P63/mmc Ti3AlC2(0001) on Pmc21 AlGaN2(010) [wurtzite (10-10)] / r2SCAN+rVV10 with HSE06 band edges (remark: this method failed a lab check: a barrier's change between two metals on one substrate) / n-type Schottky barrier 1.60 eV / p-type Schottky barrier 2.79 eV